{"formula": "amorphous HfO2 surface bearing 6.7 OH groups per nm²", "case": "reaction O-H* + Hf(NMe2)4 → O-Hf(NMe2)3* + HNMe2 (Hf(NMe2)4 = tetrakis(dimethylamido)hafnium) at a full inhibitor layer of 1-octanethiol (bound by OctSH + OH* → C8H17S* + H2O; 4.2 per nm²), less one molecule per cell,, cell footprint 1.19 nm², gas pressure set to 10 Pa", "xc": "transition-state theory on HSE06-D3(BJ)//r²SCAN+rVV10", "remark": "not checked against measurements; an unconfirmed saddle; one patch of a glass that a learned potential made; with estimated vibrations", "log10 of the rate constant from the adsorbed state in s⁻¹ at 250 °C": -7.9}